Si-I, substitutional B dopant adjacent to a substitutional Zn dopant, lowest-energy configuration for each charge state / hybrid DFT (HSE06) (remark: the spin is unsure) / change in formation energy at a hydrostatic volume change of -1.5% (charge 0) -75 meV / change in formation energy at a hydrostatic volume change of +1.5% (charge 0) 59 meV / change in formation energy at +2% biaxial strain in the (001) plane in the most favourable orientation (charge 0) -3 meV / change in formation energy at -1% strain under uniaxial stress along [110] in the most favourable orientation (charge 0) -65 meV / change in formation energy at +1% strain under uniaxial stress along [110] in the most favourable orientation (charge 0) -21 meV
HfO2 [Pca2_1, #29], substitutional F impurity at the O site adjacent to a substitutional Si impurity at the Hf site, lowest-energy configuration for each charge state / hybrid DFT (HSE06) (remark: not checked against measurements) / change in formation energy at a hydrostatic volume change of -1.5% (charge +1, Fermi level at the valence band top) 93 meV / change in formation energy at a hydrostatic volume change of +1.5% (charge +1, Fermi level at the valence band top) -107 meV / change in formation energy at -2% biaxial strain in the (001) plane (charge +1, Fermi level at the valence band top) 153 meV / change in formation energy at +2% biaxial strain in the (001) plane (charge +1, Fermi level at the valence band top) -244 meV / change in formation energy at -1% strain under uniaxial stress along [100] (charge +1, Fermi level at the valence band top) 73 meV / change in formation energy at +1% strain under uniaxial stress along [100] (charge +1, Fermi level at the valence band top) -82 meV